DFT results

We ran PBE on the (110) surface plane of thortveitite (Sc2Si2O7) in C2/m (t_film = 10.3 Å) and found that its ionization potential is 7.18 eV.
When a (11-20)-cut slab of strontium lead chloride SrPbCl4 (thickness ≈ 8 Å, indexed as {110} in the underlying cubic cell, Hg substituted for the outermost Pb) is calculated with r2SCAN, the ionization potential is 6.61 eV.
We ran HSE06@PBE on a sheet of In2GaAlSe6 in Cm (1 layer) and found that its ionization potential is 5.87 eV.
When the (100) surface plane of gallium aluminum sulfide GaAlS3 in C2/m (t_film = 22.7 Å) is calculated with RPBE, the ionization potential is 5.84 eV.
When the (11-20) surface plane of aluminum vanadium carbide AlVC2 in P3m1 (t_film = 8.5 Å) is calculated with PBE, the ionization potential is 4.20 eV.
When an isolated sheet of thallium aluminum bromide TlAlBr4 in C2/m (layer count 2) is calculated with PBE0@PBE, the ionization potential is 7.48 eV.
When the (010) Zn3Hg2S4Se surface in Imm2 (t_film = 7.9 Å) is calculated with SCAN, the ionization potential is 5.50 eV.
We ran PBE on the (11-20) surface of MgCd2Te3 in P3m1 (9.3 Å film) and found that its ionization potential is 5.48 eV.
When an isolated sheet of Hf4Se3S5 is calculated with PBEsol, the ionization potential is 5.84 eV.
When the (11-20) Pb4GeSeTe4 surface in R3m (t_film = 6.6 Å) is calculated with PBEsol, the ionization potential is 4.62 eV.
We ran LDA on the (110) beta-CsCl surface (t_film = 9.8 Å) and found that its ionization potential is 5.76 eV. As measured, CsCl (Pm-3m) has an ionisation energy of 7.71 eV (photoelectric threshold).
When the (11-20) Al2NP surface in R3m (t_film = 5.2 Å) is calculated with HSE06, the ionization potential is 5.77 eV.